Calculated properties

PtNi3Si4 (Pm, No. 6), (001)-plane biaxial strain: +1.5%, cell clamped out of plane
functional: PET-MAD-S 1.6 (machine-learned potential)
E_strain: 6.693 meV per atom
mean in-plane stress σ∥ (positive = tensile): 5.405 GPa

SrCaTiMnO6 (Pmmm), -1.5% biaxial strain in the (001) plane
functional: PET-OMat-S (machine-learned potential)
E_strain: 5.585 meV per atom
mean in-plane stress σ∥ (positive = tensile): -5.285 GPa

TiVSi4 (F222, No. 22), (100) plane strained biaxially by -2.4%
functional: PET-OMat-S (machine-learned potential)
E_strain: 20.53 meV per atom
mean in-plane stress σ∥ (positive = tensile): -10.64 GPa

CoNiO2 (R-3m, No. 166), +0.75% axial strain in the [0001] direction
functional: PET-OMat-S (machine-learned potential)
E_strain: 0.345 meV per atom
uniaxial stress σ (positive in tension): 1.542 GPa

WSnS4 (Imma, No. 74), [010] axis strained by +1%, remaining dimensions unchanged
functional: PET-OMat-S (machine-learned potential)
E_strain: 0.388 meV per atom
uniaxial stress σ (positive in tension): 0.490 GPa

Si2GeO6 (C222, No. 21), (001) plane strained biaxially by -0.8%
functional: GGA-PBE
E_strain: 0.814 meV per atom
mean in-plane stress σ∥ (positive = tensile): -0.933 GPa

cubic BaTiO3, (110) plane strained biaxially by -1.5%
functional: GGA-PBEsol
E_strain: 7.361 meV per atom
mean in-plane stress σ∥ (positive = tensile): -6.095 GPa

Pb3Zn2SeTe4 (C2/m, No. 12), [100] axis strained by +1.6%, remaining dimensions unchanged
functional: PET-MAD-S 1.6 (machine-learned potential)
E_strain: 0.662 meV per atom
uniaxial stress σ (positive in tension): 0.401 GPa

ferroelectric NaNO2, +1.6% axial strain in the [010] direction
functional: DFT-LDA
E_strain: 0.513 meV per atom
uniaxial stress σ (positive in tension): 1.023 GPa

TaWC2 (R-3m, No. 166), +1.2% axial strain in the [1-100] direction
functional: MACE-MPA-0 (machine-learned potential)
E_strain: 1.546 meV per atom
uniaxial stress σ (positive in tension): 3.816 GPa

In3GaPAs3 (R3m, No. 160), +1.5% axial strain in the [11-20] direction
functional: PW91
E_strain: 1.260 meV per atom
uniaxial stress σ (positive in tension): 0.999 GPa

anatase TiO2, (110) plane strained biaxially by -1%
functional: r2SCAN+rVV10
E_strain: 2.056 meV per atom
mean in-plane stress σ∥ (positive = tensile): -2.292 GPa